Computed values

1. SiO2(101) (α-cristobalite, 4.9 single silanols/nm²), loss peak (mostly the O-H stretch of weakly hydrogen-bonded OH bonded to Si) in the infrared difference spectrum (after less before, reacting groups only, field normal to the surface, 20 cm-1 line width) of the step O-Ru(C5H5)(CO)2* + H2O → O-Ru(OH)(CO)2* + CpH (earlier: RuCpEt(CO)2 binds at O-H and loses Et as C2H6), in-plane cell area of 1.6 nm²: r2SCAN+rVV10 (remark: such values missed their lab check in r2SCAN+rVV10; the product may have lower forms) harmonic frequency 3826 1/cm